Ca3Bi2Te6 in R-3m was studied in phonons at Γ and the response to a field (r2SCAN+rVV10), where its total (electronic + ionic) dielectric constant passed to AMSET equals 28.0 and its effective polar phonon energy equals 17 meV.
InIrO4 in P2_1/c, No. 14 was studied in r2SCANh, where its maximum on-site magnetic moment equals 0.74 μ_B and its saturation magnetisation μ_0M_s equals 0.00 T.
Rb3SbSe4 in Pnma, No. 62 was studied in r2SCAN+rVV10, where its average volume per atom equals 35.7 Å3/atom.
Within r2SCAN+rVV10, LaBiSe3 in Cmcm, No. 63 is found to have an average volume per atom of 28.4 Å3/atom.
Within r²SCAN, Hf2Ni2Si3 in Cmcm, No. 63 is found to have a calculated density of 9.26 g/cm3, a decomposition energy (negative if stable) of 52 meV per atom, a cohesive energy of 5.91 eV/atom and an electronic DOS g(E_F) of 0.36 per eV per atom.
Al5Sb3Te3 in Pmm2, No. 25 was studied in r2SCAN+rVV10, from the elastic constants, where its polycrystalline P-wave velocity V_P equals 4.07 km s⁻¹, its polycrystalline transverse sound velocity equals 2.31 km s⁻¹ and its elastic Debye temperature equals 241 K.
Ga2SiTe in P-4m2, No. 115 was studied in r²SCAN, where its net magnetic moment μ equals 0.00 μB per atom.
NaMgSb in P4/nmm, No. 129 was studied in the Wannier-Mott model (on r2SCAN's masses and permittivity) (remark: by the Wannier-Mott model), where its computed electron–hole binding energy counted in the optical gap E_opt equals 0.04 eV.
Within phonons alone in r2SCAN, at 300 K, Sc5AsS5 in C2/m, No. 12 is found to have an electron mean free path λ at 300 K (r2SCAN, with any SOC correction) of 8.7 nm and a phonon contribution to the electrical resistivity at 300 K at the r2SCAN level, with any spin-orbit coupling (SOC) correction included of 25.67 μΩ-cm.
Ho3GaTe2 in C2/m, No. 12 (temperature: 300) was studied in Boltzmann equation in r2SCAN+rVV10, where its average frequency-normalised phonon broadening at 300 K from r2SCAN including dispersion interactions equals 0.6 % and its off-diagonal fraction κ_OD/κ_L at 300 K (BTE, r2SCAN) equals 3.05 %.
Sc2InN(10-10) surface in P6_3/mmc, No. 194 was studied in r²SCAN, where its work function φ equals 3.49 eV.
Within r²SCAN, Cu2CdSiTe2S2 in C2 is found to have a r2SCAN-BTE κ_l ∥ a at 300 K of 3.61 W/(m K), a b-axis lattice thermal conductivity at 300 K from the Boltzmann transport equation with r2SCAN of 3.91 W/(m K), a phonon thermal conductivity along the c axis at 300 K from r2SCAN Boltzmann transport calculations of 3.87 W/(m K), a phonon mean free path at 50% cumulative lattice thermal conductivity at 300 K (BTE, r2SCAN) of 136.1 nm, a mean κ_lat at 300 K with no phonon–isotope scattering (r2SCAN phonon BTE) of 3.80 W/(m K) and a four-phonon scattering fraction for heat-carrying modes at 300 K from the Boltzmann transport equation with r2SCAN of 13.2 %.
MgZnSe2 in Pmn21 was studied in HSE06, where its net magnetic moment μ equals 0.00 μB per atom.
WMoB(101) surface in Fmmm, No. 69 was studied in PBEsol, where its work function φ equals 4.17 eV.
Within HSE06, K3PaO4 in Cmmm, No. 65 is found to have a heat of formation of -2.53 eV/atom.
AgZnInTe3 in C222, No. 21 was studied in r²SCAN, where its heat of formation equals -0.42 eV/atom.
Ca2UO5 in P2_1/c, No. 14 was studied in HSE06 with spin-orbit coupling where it matters, averaged at 300 K, over all directions, where its average hole effective mass (HSE06) equals 11.47 mₑ.
Ag2HgSnTe3S in Cm was studied in HSE06, where its computed minimum direct energy gap equals 0.53 eV.
Within Slack's formula on r2SCAN's elastic constants, zinc-blende AlAs in F-43m is found to have a lattice thermal conductivity at 300 K from the Slack model of 27.9 W/(m K). When AlAs (F-43m) is measured, the thermal conductivity is 0.8 W/(cm K) (300 K).
V3Si2O8 in Cmce, No. 64 was studied in r²SCAN, where its maximum on-site magnetic moment equals 1.77 μ_B, its saturation magnetisation μ_0M_s equals 0.00 T and its magnetic energy difference ΔE = E_other − E_FM (lowest-energy other order) equals -118 meV per magnetic atom.
Hg5TeSe4 in I-4, No. 82 was studied in r2SCAN+rVV10, where its heat of formation equals -0.21 eV/atom.
Ir3Zn5 in Cmmm was studied in the Boltzmann equation for a metal (r2SCAN, scaled by Ziman's formula, with PBEsol's spin-orbit correction), where its electrical resistivity due to phonon scattering at 77 K in the Ziman approximation, using r2SCAN with any correction for spin-orbit interaction equals 4.79 μΩ-cm.
gahnite (ZnAl2O4) was studied in r2SCAN0, where its computed minimum direct energy gap equals 7.33 eV, its calculated density equals 4.70 g/cm3 and its decomposition energy (negative if stable) equals -70 meV per atom. Measurements on it find a density of 4.62 g/cm³ (gahnite).
Within r2SCAN+rVV10, CdIn2GeAs4(110) surface in I-42m, No. 121 is found to have a surface energy of 0.70 J m-2.